* monoclinic Ba3ZnMo2O9 (space group C2, monoclinic): r²SCAN+U hole effective mass along b 2.7 m_e, m_h* (7° from c) 5.0 m_e, hole effective mass at 7° from the a* axis 7.5 m_e
* rhombohedral Na2Nb4O11 (space group R-3c, rhombohedral): r2SCAN meta-GGA hole effective mass in the ab plane 2.0 m_e, c-axis hole effective mass 8.5 m_e
* Na2H2Se (space group C2/c): r2SCAN meta-GGA hole mass 4° off the ab-plane normal 1.6 m_e, hole effective mass along b 2.6 m_e, hole band mass in a direction inclined at 4° to [100] 3.7 m_e
* BIBO (BIBO): r2SCAN meta-GGA hole band mass in a direction inclined at 3° to [100] 1.4 m_e, hole effective mass along b 2.0 m_e, hole mass 3° off the ab-plane normal 23 m_e
* RaNbF6 (space group C2/m): r2SCAN meta-GGA hole mass 11° off the ab-plane normal 27 m_e
* monoclinic BaAg2SiTe2S2 (space group C2, monoclinic): r²SCAN+rVV10 m_h* (18° from c) 0.34 m_e, hole effective mass along b 0.37 m_e, hole effective mass at 18° from the a* axis 0.48 m_e
* orthorhombic LaCrTe3 (space group Pnma, orthorhombic): r²SCAN+rVV10 hole effective mass along b 0.36 m_e, hole effective mass along a 0.67 m_e, c-axis hole effective mass 0.74 m_e
* tetragonal Tl2HgSiSe4 (space group I-42m, tetragonal): r²SCAN+rVV10 hole effective mass in the ab plane 0.53 m_e, c-axis hole effective mass 4.0 m_e
* monoclinic Zn2PdCl8 (space group C2/m, monoclinic): r²SCAN+rVV10 hole effective mass along b 1.4 m_e, hole effective mass along a direction 20° from [101] 3.3 m_e, hole effective mass along a direction 21° from [10−1] 6.9 m_e
* triclinic Y2W2O7(TeO3)2 (space group P-1, triclinic): r2SCAN meta-GGA hole effective mass along a direction 21° from [1−10] 3.2 m_e, hole effective mass along a direction 8° from [110] 4.3 m_e, m_h* (16° from c) 5.3 m_e
* trigonal CsRbThCl6 (space group P-31c, trigonal): r²SCAN+rVV10 hole effective mass in the ab plane 14 m_e, c-axis hole effective mass 4.6 m_e
* Rb3NaPu2Se6 (space group C2/m): r²SCAN+rVV10 hole effective mass along b 4.3 m_e, hole mass 2° off the ab-plane normal 8.1 m_e, hole band mass in a direction inclined at 2° to [100] 14 m_e
* rhombohedral Li4Dy3ScSe8 (space group R-3m, rhombohedral): r2SCAN meta-GGA hole effective mass in the ab plane 1.6 m_e, c-axis hole effective mass 0.38 m_e
* CsPaTeO6 (space group Imma): r2SCAN meta-GGA c-axis hole effective mass 2.8 m_e, hole effective mass along b 3.0 m_e, hole effective mass along a 3.2 m_e
* orthorhombic (NO2)PF6 (space group Cmmm, orthorhombic): r²SCAN+rVV10 hole effective mass along a 8.6 m_e, hole effective mass along b 12 m_e, c-axis hole effective mass 40 m_e
* orthorhombic Na2MgInF7 (space group Pnma, orthorhombic): r2SCAN meta-GGA hole effective mass along a 8.4 m_e, c-axis hole effective mass 15 m_e, hole effective mass along b 34 m_e